crystal  space group  case  functional  remark  Ead of H using RPBE [eV]
Er6I10Ir  P-1, no. 2  (010)-oriented surface  RPBE  relaxed again to a b axis 7% longer than its try's  -0.49
In2Zr6As3S6  P63/m  (0001) surface, slab: large  RPBE  -  0.72